DFT results

Crystal & Symmetry & Functional & k (film, λ = 248 nm) & Refractive index n of the film at 248 nm \\
\hline
B₂Fe₅Ge & I4/mcm, No. 140 & r2SCAN, with independent particles & 1.94 & 2.20 \\
Hf₃ScSi₄ & Pm, No. 6 & r2SCAN, with independent particles & 2.45 & 2.40 \\
AgAsS & Pnma, No. 62 & r2SCAN with the gap of HSE06, with independent particles & 1.84 & 2.31 \\
α-MnMoO4-type chromium vanadate & - & r2SCAN+U with the gap of HSE06, with independent particles & 0.82 & 2.76 \\
CdIn₂Pb₃ & Cmmm, No. 65 & r2SCAN, with independent particles & 2.47 & 0.38 \\
CoRh2O4 & Fd-3m & r2SCAN with the gap of HSE06, with independent particles & 1.37 & 2.39 \\
CuInTi₂ & P4/mmm, No. 123 & r2SCAN, with independent particles & 2.65 & 2.52 \\
calcium carbide-III & - & r2SCAN with the gap of HSE06, with independent particles & 0.30 & 2.46 \\
NiAsO3 & P-31m & r2SCAN+U with the gap of HSE06, with independent particles & 0.81 & 2.33 \\
C₄CrSc₃ & Immm, No. 71 & r2SCAN+rVV10, with independent particles & 1.85 & 2.37 \\
α-tantalum hemicarbide & P3̄m1, No. 164 & r2SCAN+D4, with independent particles & 2.31 & 2.61 \\
ilmenite-type manganese metastannate & - & r2SCAN with the gap of HSE06, with independent particles & 0.30 & 2.23 \\